With r2SCAN, we obtain for SrTiSi<sub>3</sub>O<sub>9</sub> [P-6c2] an electronic contribution to the dielectric constant of 3.09, an ε<sub>ion</sub> of 7.46, a real part of the refractive index of 1.76, an optical birefringence of 0.065, a reflectance R (hν < E<sub>g</sub>) of 0.076 and an electronic polarizability α<sub>e</sub> of 17.7 Å³ per formula unit.
With r2SCAN, we obtain for Zn<sub>3</sub>BeO<sub>4</sub> [I-42m] an electronic contribution to the dielectric constant of 3.89, an ε<sub>ion</sub> of 4.81, a real part of the refractive index of 1.97, an optical birefringence of 0.001, a reflectance R (hν < E<sub>g</sub>) of 0.107 and an electronic polarizability α<sub>e</sub> of 9.66 Å³ per formula unit.